| crystal | space group | functional | remark | ΔE_f [eV per atom] |
|---|---|---|---|---|
| Ta3MoC4 | Pm-3m, No. 221 | DFT (LDA) | doubtful: it includes the strain energy of another functional's geometry | -0.47 |